Within PBEsol ΔSCF on r2SCAN geometries, the complex formed by sulfur on a lattice site and beryllium on a lattice site in cubic diamond (carbon) (charge 0, atom: Be with 3 C at 1.61 Å and 1 S at 1.76 Å, part of the defect) (remark: such values missed their lab check, which had only other elements; one k-point can split like atoms by about 0.3 eV) is found to have a Be 1s core-level shift with respect to Be_C in the -2 charge state of 3.20 eV.
Vacancy-mediated scandium diffusion in TiAl₃ (titanium trialuminide) (I4/mmm) (Al-site substitutional–vacancy pair, vacancy also on the Al site) was studied in r2SCAN (remark: not checked against measurements; the host rearranges differently round the pair and the lone vacancy; in the lowest pair an atom of Ti has filled the Al vacancy and left its own site empty), where its vacancy–solute binding energy, positive for attraction equals 0.82 eV.
Within r2SCAN-D4//ωB97X-D3(BJ), the gas-phase dissociative ionization e⁻ + Pt(C2Me2)(CO)2 → Pt(C2Me2)(CO)⁺ + CO + 2 e⁻ (C2Me2: 2-butyne) (remark: not checked against measurements) is found to have a 0 K thermochemical limit for the reaction of 9.78 eV.
Within r2SCAN ΔSCF on HSE06 geometries, an O atom (bonded to 3 Zr at 1.99 to 2.24 Å; 2.4 Å from the defect's centre; 0.7 Å into the amorphous ZrO2 from the interface) at an O vacancy (charge -1; spin moment 1 μB; 1.9 Å into the amorphous ZrO2 from the interface) in a stack of a-ZrO₂/a-Al₂O₃ stack (remark: atoms' shifts narrowly missed their lab check; one small model of the interface; the mean of any spin-split line) is found to have an O 1s core-level shift relative to the same atom in the defect-free structure of -0.10 eV.
The reaction O-Hf(C5H5)(NMe2)2* + H2O → O-Hf(C5H5)(NMe2)(OH)* + HNMe2 (co-reactant's ligand exchange; following O-H* + HfCp(NMe2)3 → O-Hf(C5H5)(NMe2)2* + HNMe2; the grafted Hf is bonded to two O of the surface) on a-InGaZnO₄ surface, OH coverage 6.9 nm⁻² (1.16 nm² supercell) was studied in HSE06-D3(BJ)//r2SCAN+rVV10 (remark: r2SCAN+rVV10 missed its lab check on barriers; a higher saddle may lie on the way; a lower path may exist; one patch of a glass that a learned potential made; the path ends above the lowest product, and the step's own rise may be far lower; the saddle may be that of another motion), where its overall energy barrier including desorption (largest rise from any state to a later one) equals 1.71 eV.
gaseous YCl3(OMe2) (name: trichloro(dimethyl ether)yttrium) was studied in binary-encounter-Bethe (BEB) theory on G0W0 levels//ωB97X-D3(BJ) (remark: not checked against measurements), where its rate coefficient for ionization by electron impact (Maxwell–Boltzmann distribution, k_BT_e = 2 eV) equals 4.8e-16 m³/s, its rate coefficient for ionization by electron impact (Maxwell–Boltzmann distribution, k_BT_e = 3 eV) equals 4.4e-15 m³/s, its rate coefficient for ionization by electron impact (Maxwell–Boltzmann distribution, k_BT_e = 5 eV) equals 3e-14 m³/s and its rate coefficient for ionization by electron impact (Maxwell–Boltzmann distribution, k_BT_e = 10 eV) equals 1.6e-13 m³/s.
Within PBEsol on HSE06 geometries, the complex formed by the oxygen vacancy and calcium replacing zirconium in m-zirconium oxide (charge +1, spin 1/2, on the O site with 3 Zr at a mean 2.09 Å, about C1 symmetry, nucleus: O with 3 Zr at 2.03 to 2.17 Å, 2.96 Å from the atom with the most spin) (remark: this charge is never the stable one) is found to have an isotropic ¹⁷O hyperfine constant A_iso of -1.79 MHz, a ¹⁷O anisotropic HFCC A_aniso (A∥ = A_iso + 2A_aniso) of -5.95 MHz, an e²qQ/h for ¹⁷O of -0.90 MHz and a site spin magnetisation (Voronoi-cell integration) of 0.037 electrons.
the aqueous equilibrium [Au(SO4)(H2O)]⁻ + SO4²⁻ ⇌ [Au(SO4)2]³⁻ + H2O (ligand, in any protonation state: sulfate) was studied in r2SCAN-D4/SMD//B3LYP-D4 with 12 explicit outer waters (remark: the same calculation in ωB97M-V/SMD missed its lab check; the method's mean absolute error on like measurements is 2.9 log units), where its log stability constant (log₁₀ K) at 25 °C equals -4.0.
The complex formed by magnesium replacing gallium and indium replacing gallium in hexagonal gallium(III) nitride (charge state -1, Cs symmetry) was studied in RPBE at r2SCAN's lattice, where its average Mg–N bond length over 4 bonds to the defect Mg equals 2.019 Å.
Within DD-PBE0 on HSE06 geometries, C on B's site next to C on B's site in BN (F-43m) (charge -1, spin 1/2, about C1 symmetry, nucleus: B with 4 N at 1.55 to 1.61 Å, 2.65 Å from the atom with the most spin) (remark: this charge is never the stable one; the sign means little, as η is near 1) is found to have a nuclear quadrupole coupling constant of ¹¹B of 0.48 MHz.
an O vacancy with added NH near the interface of Al2O3 on Si(001) (0.2 Å into the amorphous Al2O3 from interface 1, the upper (001) face of Si against Al2O3) was studied in r2SCAN (remark: one site in one model; one charge is only metastable; the passivant doesn't stay bonded at the defect; its rebonding leaves an atom further out short of a bond; the same calculation in HSE06 missed its lab check), where its E(0/-1) − EV, with EV of Si equals 1.30 eV, its E(0/-2) − EV, with EV of Si equals 1.19 eV and its E(-1/-2) − EV, with EV of Si equals 1.07 eV.
Within ωB97X-D3(BJ), the gas-phase TS for protolytic formation of Al(CH₃)₂Br from Al(CH₃)₂Cl and HBr with release of HCl (via the spin-singlet route) is found to have a magnitude of the imaginary vibrational frequency of 509 cm-1 and a sum of Hirshfeld atomic charges Σq over the fragment from reactant 1 of -0.03 e.
CH₃C(C)NCCHN* → CH₃C(C)NC* + HCN* on I-precovered (2.2 nm⁻²) Al/Co-terminated CoAl(110) (supercell area of 0.91 nm²) was studied in RPBE//rev-vdW-DF2 (remark: the barrier may be too high, as the path starts above the reactants' lowest state; the program warned about an electronic state), where its forward barrier Ea,fwd, referenced to the adsorbed reactant equals 1.28 eV, its ETS − E(separately adsorbed products) equals 1.97 eV and its coverage-induced shift of the transition-state energy from its clean-surface value, both relative to the gas phase equals 0.27 eV.
Within DD-r2SCAN, the complex formed by a sodium interstitial defect and carbon on a lattice site in diamond cubic silicon (net magnetization 1 μB (q = 0), 0 μB (q = -1)) (remark: one charge is never the lowest (negative U); the pair isn't bound at some charges; such values missed their lab check) is found to have a 0 K emission peak width (FWHM) for capture of a CBM electron by the 0 charge state of 0.10 eV and a photoluminescence linewidth at 0 K for recombination of a valence-band hole with the defect in charge state -1 of 0.11 eV.
The complex formed by tantalum replacing hafnium and calcium replacing hafnium in monoclinic hafnium dioxide (P2₁/c) (charge -2, spin 1/2, about C1 symmetry, nucleus: Ca with 7 O at 2.21 to 2.42 Å, part of the defect, 3.28 Å from the atom with the most spin) was studied in PBEsol on HSE06 geometries, where its ⁴³Ca nuclear quadrupole coupling constant equals -1.49 MHz and its site spin magnetisation (Voronoi-cell integration) equals 0.001 electrons.
Within r2SCAN+rVV10//rev-vdW-DF2, (CH₃)₂NNH₂* → CH₃N(CH₂)NH₂* + H* on Cp-precovered Rh(111) (1.9 Cp/nm²) (supercell area of 1.57 nm²) (remark: the same calculation in rev-vdW-DF2 missed its lab check on clean surfaces' barriers; the slab's lower magnetic state isn't used; the clean surface's cell may differ in width) is found to have a coverage-induced shift of the transition-state energy from its clean-surface value, both relative to the gas phase of 0.54 eV.
Within a mean-field microkinetic model on optB88-vdW//rev-vdW-DF2 (worse than guessing on published processes), thermal ALD of Co on Co(0001) from Co(EtCp)2, then HCOOH (doses: 10 Pa for 2 s then 100 Pa for 10 s, with 5 s purges) (remark: this model missed its lab check; the model has no sink for the precursor's carbon, so any that stays limits growth; saturation is unsure, as dense layers rebuild the surface) is found to have a T_min of the ALD window (scan range 50–400 °C) of 325 °C.
Within PBEsol, a cluster of 3 gold atoms on an octahedrally coordinated (1T) PtSe₂ monolayer (not reacted with the substrate) (remark: the same calculation in r2SCAN+rVV10 missed its lab check) is found to have an energy of the heaped or upright form relative to the flat-lying form of -0.59 eV.
Within r2SCAN on PBEsol geometries, random substitution of silicon by tin in NiSi (nickel monosilicide) (Pnma) (concentration 6% on the silicon sublattice, 3.1 per 100 sites overall) is found to have a density of states at the Fermi level of 0.26 states/(eV atom).
Within r2SCAN, W on Mg's site in MgZn3Se4 (P-43m) (an ordered alloy) is found to have a minimum W–Se interatomic distance in charge state +3 of 2.38 Å, a W off-site displacement, q = +3 of 0.02 Å, a minimum W–Se interatomic distance in charge state +2 of 2.44 Å and a W off-site displacement, q = +2 of 0.01 Å.
the gas-phase dissociative electron attachment e⁻ + SeMePh → SePh⁻ + CH3 was studied in ωB97M-V//ωB97X-D3(BJ) (remark: not checked against measurements), where its 0 K thermochemical limit for the reaction equals 0.31 eV.
a Ga vacancy near the interface of pseudomorphic Al0.25Ga0.75N on GaN(0001) (4.2 Å into the GaN from interface 2, the N face, (000-1), of GaN against Al0.25Ga0.75N, at a site bonded to 4 N) was studied in HSE06 (remark: one site in one model; a metastable level; the defect moves or rebonds away from this site; includes a wider rearrangement of the stack; this method missed its lab check; includes rebonding), where its ε_vert(+3→+2) − E_VBM(GaN) equals 2.06 eV, its Franck-Condon shift in the final state of the +3 → +2 charge transition equals 1.16 eV, its ε_vert(+2→+3) − E_VBM(GaN) equals -0.21 eV, its Franck-Condon shift in the final state of the +2 → +3 charge transition equals 1.11 eV and its mass-weighted distortion ΔQ (+3/+2) equals 13.8 amu^½ Å.
Within r2SCAN on r2SCAN+rVV10 geometries, a surface O atom (bonded to Zn, and to W of the adsorbate; 0.2 Å above the adsorbate-free surface's top heavy atom) beside reacted WF6 (split into F5W (on O and Zn) and F (on Zn)) on fluorinated wurtzite ZnO(101̄0) slab, 11.9 F per nm² (at a coverage of 0.75/nm²) (remark: the surface is metastable, as it has a lower form; other products may be lower) is found to have a ground-state Bader charge of O of -0.94 e.
A free-standing 1.1 nm thick (110) film of Os2Al3 (I4/mmm) (5 atomic layers) was studied in PBEsol on rescaled r2SCAN geometries, where its density of states at the Fermi level equals 0.763 states/(eV atom).
Within TASK on r2SCAN geometries, SiC (polytype 4H, P63mc) with 7.6×10²⁰ cm⁻³ of Se impurities at 1.56% occupancy of the C sublattice (neutral charge state, periodic dopant images, hexagonal site coordinated by 4 Si, cell held at the pristine r2SCAN lattice, point symmetry m (Cs), SOC neglected) (remark: not checked against measurements; another form is close in energy, and other methods may prefer it; one dopant per cell can't show mixed charge states) is found to have a number of free carriers per dopant atom in the host bands of 0.00.
Within RPBE on rescaled rev-vdW-DF2 geometries, Ir in place of one Si atom 3.0 Å below the Si-terminated NiSi2(111) surface (remark: the same calculation in rev-vdW-DF2 missed its lab check on pure metals) is found to have a ΔE_sub (Ir from Ir(s), Si to Si(s)) of 0.20 eV and a segregation energy relative to the equivalent site 4.6 Å below the surface (negative if this site is favored) of 0.32 eV.
Within r2SCAN, Cd migration by the interstitial mechanism in WSi2 (I4/mmm) is found to have a μ(Cd) at the transition state of 0 μ_B, a V_rel (saddle point) of 29.5 Å^3, a shortest Cd-Si interatomic distance at the saddle point of 2.28 Å and a shortest Cd-W interatomic distance at the saddle point of 2.59 Å.
the reaction Al(CH3CH(CH2)CH3)(Me-amd)* → Al(Me-amd)* + CH3CH(CH2)CH3* on Al/Cu-terminated θ-CuAl2(101) (Me-amd: N,N'-dimethylacetamidinate) was studied in harmonic transition-state theory on r2SCAN+rVV10//rev-vdW-DF2 (remark: the same calculation in rev-vdW-DF2 missed its lab check on barriers), where its log₁₀ of the forward rate constant kf (s⁻¹) at 200 °C equals 6.7, its log₁₀ of the forward rate constant kf (s⁻¹) at 300 °C equals 7.9, its log₁₀ of the forward rate constant kf (s⁻¹) at 400 °C equals 8.7 and its lg(k_rev/s⁻¹) at 300 °C, site-normalised, unit coverages equals 8.4.
the Si-N cleavage reaction in the SiN_x wet etch by aqueous H₃PO₄ (model cluster SiF₃-N(SiH₃)₂) (with 6 extra explicit water molecules and 1 M etchant, via an associative route) was studied in LC-ωPBE-D3(BJ)/SMD//B3LYP-D4 (remark: this method missed its lab check), where its complexation free energy at 25 °C (reactant complex minus separated reactants) equals 29.5 kJ mol⁻¹, its Gibbs energy of activation for TS1 measured from the separated reactants (Si-O formation and H transfer, 25 °C) equals 32.4 kJ mol⁻¹, its Gibbs free energy of the first intermediate (adduct) relative to the separated reactants at 25 °C equals 0.8 kJ mol⁻¹, its G(TS2) − G(separated reactants) for H transfer at 25 °C equals 31.3 kJ mol⁻¹, its relative Gibbs energy of the adduct INT2 (25 °C, separated reactants as zero) equals 6.7 kJ mol⁻¹ and its ΔG‡ for Si-N bond cleavage via TS3 measured from the separated reactants at 25 °C equals 30.4 kJ mol⁻¹.
Within HSE06, interstitial Pt in 4H-SiC (P63mc) (4H polytype, charge +1, spin 1/2, about C1 symmetry, nucleus: C with 4 Si at 1.80 to 1.90 Å, 2.84 Å from the atom with the most spin) is found to have an A_iso(¹³C) of 22.0 MHz, a b(¹³C) (where A∥ = a + 2b) of 5.04 MHz, a site spin magnetisation (Voronoi-cell integration) of 0.045 electrons, a s-projected spin magnetization within the atom's PAW sphere of 0.004 electrons and a p contribution to the site's PAW-sphere spin magnetisation of 0.026 electrons.
A surface Ti atom (bonded to 5 N, and to Cl of the adsorbate; level with the adsorbate-free surface's top heavy atom; one of 4 alike) beside intact adsorbed GeCl4 on bare TiN(100) (coverage 0.86 per nm²) was studied in r2SCAN ΔSCF on r2SCAN+rVV10 geometries (remark: its lab check passed, but had no case like this; partly dissociated, with a bond stretched by over 18%; its calibration, in a metal, may not carry over), where its BE(Ti 2p3/2) relative to the Fermi edge with single-line experimental calibration equals 455.01 eV.
Within r2SCAN+rVV10, the band of the antisymmetric C-H stretch of CH3 bonded to N (the lower in wavenumber of 2 such; one mode per cell) at the reacting site after the step O-HfCl3* + MeNH2 → O-HfCl2(NHMe)* + HCl (earlier: HfCl4 binds at O-H and loses Cl as HCl) on Q³ α-cristobalite SiO₂(101) surface (4.9 SiOH nm⁻²) (1.6 nm² surface cell) (remark: such values missed their lab check in r2SCAN+rVV10; the product may have lower forms) is found to have a harmonic frequency ω of 3069 cm-1, an anharmonic wavenumber ν̃_anh (Morse approximation) of 2943 cm-1 and a harmonic frequency of the deuterated isotopologue (D replacing H) of 2275 cm-1.